Compound  Space group  Case  Method  Remark  Total magnetic moment per atom [μB per atom]  experiment
VTi$_3$O$_8$  C2/m, #12  [010] axis strained by +3%, remaining dimensions unchanged  r2SCAN meta-GGA  -  0.08  -
Sb$_2$Co$_2$Al$_2$O$_9$  Pbam, #55  -  PBE+U  -  0.00  -
L11 NiCu  R-3m  -  DFT (PBE)  doubtful  0.08  -
In$_3$TiO$_6$  R3, #146  -  HSE03  -  0.05  -
V$_2$SrK$_2$O$_7$  I4/mmm, #139  -  PBE+U  -  0.00  -
ilmenite FeTiO$_3$  R$\bar{3}$, #148  biaxially strained by +3% in the (0001) plane, cell otherwise fixed  DFT (PBE)  -  0.80  -
ScVAs2I2  Cm  -  PBE+D3(BJ)  -  0.33  -
MnFeCo3Pt3  R-3m  on the lattice of MnFeCo3Ni3  WC  -  1.02  -
Ti$_2$ZnNiO$_6$  R3, #146  -2% [1$\bar{1}$00] uniaxial strain  DFT (PBEsol)  -  0.20  -
HfCo3P2  P6/mmm  -  DFT-LDA  doubtful  0.12  -
Al$_2$BiTiO$_6$  R32, #155  -  SCAN  -  0.10  -
CrBaSb$_2$  I4/mmm, #139  +1.6% [001] uniaxial strain  DFT (PBE)  -  0.00  -
Sn$_2$Mn  I4/mcm, #140  ε$_{biax}$ = -1.5% in the (100) plane  LDA (VWN)  -  0.61  -
CrTi$_4$N$_5$  Immm, #71  -  rSCAN  -  0.23  -
MnCo$_2$Fe$_3$  P$\bar{3}$m1, #164  biaxially strained by +1.5% in the (0001) plane, cell otherwise fixed  DFT (PBEsol)  -  2.12  -
MnBr2  C2/m  +1.5% shear strain between [010] and [001]  DFT (PBE)  -  0.00  -
double perovskite La2CrFeO6  R-3  -  r2SCAN meta-GGA  -  0.20  -
TiSiCSn  R3m, #160  -  rev-vdW-DF2  -  0.03  -
Cu2CoSiS4  I-42m  at 5 GPa  DFT-LDA  -  0.00  -
Co$_3$CdO$_4$  Pm$\bar{3}$m, #221  -  PW91  not the ground state  1.09  -
Mn3Ge  Pm-3m  on the lattice of Ni3Ge  DFT (PBEsol)  -  1.20  unstrained Mn3Ge (D0_22, I4/mmm): saturation moment per atom = 0.23 μB (298 K, composition Mn3.4Ge)
Al$_7$Cu$_3$Co$_2$Ru$_2$  P4mm, #99  under 12 GPa  LDA (VWN)  -  0.00  -
Ni$_3$Co$_3$Fe$_2$  P4mm, #99  ε$_{biax}$ = -1.5% in the (001) plane  DFT (PBEsol)  -  1.48  -
Mn$_4$BaO$_6$  P$\bar{4}$m2, #115  -  PBE+U  -  0.05  -